crystal; space group; system; theory; remark; result; experiment
Mg7Zn4RuF24; Pmmm; -; r2SCAN; -; "mass per unit volume 4.05 g/cm3; E_compound − E_competing phases 37 meV/atom; atomization energy per atom 4.46 eV/atom"; -
Zr₃Si; P4₂/n; (101) facet; r2SCAN; -; surface energy σ 1.9 J/m²; -
ZnReSiO₂N₂; Cm; (010) facet; PBEsol; -; IP 5.3 eV; -
Rb₂HgCd₂Te₄; I222; (031) facet; r2SCAN+rVV10; perhaps lowered by a distortion; surface energy σ 0.3 J/m²; -
InNbMoO₇; P2₁/m; -; r2SCAN+rVV10; -; "mass per unit volume 5.30 g/cm3; E_compound − E_competing phases 95 meV/atom; atomization energy per atom 5.82 eV/atom"; -
Ti6ZnSb; P-6m2; -; r2SCAN+rVV10; the magnetic order is undecided; magnetization M 0.0 μB per atom; -
lanthanum dialuminide; P6₃/mmc; -; r2SCAN; -; "mass per unit volume 4.74 g/cm3; E_compound − E_competing phases 21 meV/atom; atomization energy per atom 4.22 eV/atom; total DOS at the Fermi energy 0.74 per eV per atom"; LaAl2 (Fd-3m): density = 4.74 g/cm³ (X-ray density)
Th₂Ge₂SiTe; Cmm2; -; r2SCAN; -; volume per atom 25 Å³ per atom; -
K₃Bi₂SbSe₆; C2/m; -; r2SCAN; -; r2SCAN electronic dielectric constant 8.53; -
KCuZrTe₃; Cmcm; -; r2SCAN+rVV10; -; volume per atom 29 Å³ per atom; -
Ba₅Ge₃O; P4/ncc; (100) facet; r2SCAN; -; non-dissociative NH₃ adsorption energy with the r2SCAN functional -0.69 eV; -
MoZn4In7Sn4Sb15Cl; P1; -; r2SCAN+rVV10; -; calculated min. direct gap 0.42 eV; -
Rb₈WMo₈Sb₆TeO₄₈; C2; (021) facet; r2SCAN; may be polar; surface energy σ 0.6 J/m²; -
MgSc₄In₅Te₁₀; C2/m; -; r2SCAN+rVV10; -; "shear modulus μ 25 GPa; Young's modulus 62 GPa"; -
MgAs₂O₆; C2/c; start: r²SCAN; GW (G₀W₀@r2SCAN); -; calculated band gap Eg 6.6 eV; -
BaCu2Te2; I4/mmm; -; r2SCAN; -; volume per atom 26 Å³ per atom; -
Li₃SrCaPN₄; P2₁; (121̄) facet; r2SCAN; -; surface energy σ 0.9 J/m²; -
La3N2; Fddd; -; r2SCAN+rVV10; -; "maximum local magnetic moment 0.08 μB; magnetisation μ0M 0.13 T; magnitude of the spin polarization at the Fermi level 6 %"; -
AlTi₄N₄; P6₃/mmc; -; r2SCAN; -; "mass per unit volume 4.99 g/cm3; E_compound − E_competing phases 40 meV/atom; atomization energy per atom 6.34 eV/atom; total DOS at the Fermi energy 0.24 per eV per atom"; -
calcium pyroantimonate; P2₁; -; HSE06; -; formation enthalpy -2.1 eV/atom; -
InGa₃As₄; P4̄3m; (100) facet; r2SCAN; on (100), C next to Ga, H to As; "r2SCAN activation energy for dissociation of adsorbed CH₄ 1.92 eV; dissociative adsorption barrier of gas-phase CH₄ (r2SCAN) 1.86 eV; adsorption energy ΔE_ads of CH₄ dissociated into neighboring fragments, calculated with r2SCAN 0.23 eV; ETS for CH₄ dissociation in r2SCAN 1.86 eV"; -
AgIn(SO₄)₂; C2/m; (001) facet; r2SCAN; may be polar; surface energy σ 1.0 J/m²; -
MgRuGa₂; P2₁/c; -; r2SCAN; -; "shear modulus μ 47 GPa; Young's modulus 124 GPa"; -
Li₈Ge₂TeSe₇; Pm; -; the study of doping limits (r2SCAN+rVV10, against HSE06's band edges); -; "EF − EV at the p-type doping limit 0.84 eV; depth of the n-type pinning level below the bottom of the conduction band 0.60 eV; doping limit (lesser of n-type and p-type) 0.60 eV"; -
1T-CrTe2; P-3m1; (0001) surface; r2SCAN+rVV10; -; workfunction 5.6 eV; -
CsPr5Ru9Ir3Si10Bi2; Pmm2; -; r2SCAN; -; volume per atom 19 Å³ per atom; -
Be10Se11; C2/m; -; r2SCAN+rVV10; -; calculated band gap Eg 0.3 eV; -
La₃BiO₆; Ia3̄; (111) facet; r2SCAN; -; surface energy σ 0.6 J/m²; -
CaWN₂; P6₃/mmc; -; r2SCAN; -; magnetization M 0.0 μB per atom; -
Cs₂CoO₄; Pnma; -; r2SCAN; -; magnetization M 0.0 μB per atom; -
gallium arsenate; P2/c; -; r2SCAN+rVV10; -; "mass per unit volume 6.23 g/cm3; E_compound − E_competing phases 11 meV/atom; atomization energy per atom 4.61 eV/atom"; GaAsO4 (hexagonal, P3121): density = 4.2 g/cm³ (calculated from X-ray cell)
Sr₃Hf₂O₇; Ccce; -; r2SCAN+rVV10; -; "mass per unit volume 7.02 g/cm3; E_compound − E_competing phases 14 meV/atom; atomization energy per atom 6.85 eV/atom"; -